Si dangling bond (backed by three O) with added Br near the interface of SiO2 on Si0.75Ge0.25(110) strained to Si, 4.3 Å into the a-SiO2 from interface 2
functional: HISS
remark: one site in one model; the site was built around H, so may be tight; a lower structure may be missing; not checked against measurements
energy released on binding a free Br atom, with the defect in charge state 0 both before and after: 3.89 eV
energy gain upon attaching an isolated bromine atom with the electron chemical potential at the VBM of Si0.75Ge0.25: 3.10 eV
energy cost of removing the bound Br as a free atom with EF at mid-gap of Si0.75Ge0.25: 3.68 eV
binding energy relative to an isolated Br atom with the Fermi level at the conduction band minimum of Si0.75Ge0.25 (positive = bound): 3.89 eV